Al3 Zn4 (P6₃/m, hexagonal), neutral point defect Zn_Al, 28-atom supercell; HISS; density of states within about 0.4 eV of the Fermi level: 0.298 states/eV per atom
Pt2 Si4 Ti1 W1 (P4/mmm, tetragonal), neutral point defect v_W, 32-atom supercell, elemental reference states; DFT-PBEsol; formation energy: 1.17 eV
(100)-oriented Cu4 Pt3 surface (C2/m, monoclinic), 10.4 Å thick film; r2SCAN+SOC (remark: doubtful: it includes the strain energy of another functional's geometry); surface energy: 1.84 J/m²
Hf3 Si2 (P4/mbm, tetragonal), point defect Pt_Si, 1 in every 12 substituted; DFT-r2SCAN; substitution energy: 0.27 eV